Computed values

[PET-OMat-S (machine-learned potential)] triiron boride [I-42m]: elastic stiffness coefficient c44 = 105.5 GPa, ν_VRH = 0.249, longitudinal acoustic velocity (polycrystalline average) = 6.177 km/s, transverse wave speed cT in a polycrystalline solid = 3.571 km/s, elastic Debye temperature θD = 555.4 K [experiment: Fe3B (amorphous): Poisson's ratio 0.32 (293 K)]
[rMS-RPBEl] AcAgSeO6 [P312], on the lattice of AcAgTeO6: R(589 nm) = 22.53 %, refractive index at a wavelength of 589 nm = 1.593, Im(ñ) at 589 nm = 1.225, refractive index at a wavelength of 193 nm = 2.065, Im(ñ) at 193 nm = 0.428